Simulation summary

A surface Ga atom (bonded to 3 N, and to O of the adsorbate; 0.1 Å above the adsorbate-free surface's top heavy atom) beside reacted RuO4 (split into O3Ru (on Ga and N) and O (on Ga)) on bare GaN(10-10) (coverage 1.01 per nm²) was studied in PBEsol ΔSCF on r²SCAN+rVV10 geometries (remark: its lab check passed, but had no case like this; its calibration, in a metal, may not carry over; other products may be lower; less sure, as electrons probably drifted into a level that the hole pulls down), where its EB(Ga 2p3/2) (adsorbate-free surface E_vac = 0, calibrated to one experimental line) equals 1122.22 eV.